Simulation summary

r²SCAN gives S in Ta at 450 K a grain boundary segregation free energy of -3.701 eV, a ΔE<sub>seg</sub> (deepest site) of -3.437 eV and a volume misfit of the solute atom of 18.387 Å^3.
r²SCAN predicts that the Ni host with Cl solute at T = 750 K has a grain boundary segregation free energy of -1.128 eV, a ΔE<sub>seg</sub> (deepest site) of -1.482 eV and a volume misfit of the solute atom of 6.052 Å^3.
r²SCAN predicts that the W host with Pt solute at T = 800 K has a grain boundary segregation free energy of -1.655 eV, a ΔE<sub>seg</sub> (deepest site) of -2.245 eV and a volume misfit of the solute atom of -0.262 Å^3.